DFT results

1. β-Si3N4, Si on the N site adjacent to a missing N atom, charge -3, spin 1/2, on the N site with 3 Si at a mean 1.74 Å and the N site with 3 Si at a mean 1.74 Å, about C1 symmetry, nucleus: Si with 3 N at 1.85 to 1.90 Å and 1 Si at 2.34 Å, with the most spin: DD-PBE0 on HSE06 geometries N↑ − N↓ in the atom's Voronoi cell 0.221 electrons
2. 4H-SiC, B replacing C adjacent to F replacing C, 4H polytype, charge +1, spin 1/2, on the quasi-cubic site of C and the quasi-cubic site of C, about C1 symmetry, nucleus: Si with 4 C at 1.87 to 1.89 Å, 2.91 Å from the atom with the most spin: DD-PBE0 on HSE06 geometries (remark: this charge is never the stable one) N↑ − N↓ in the atom's Voronoi cell 0.019 electrons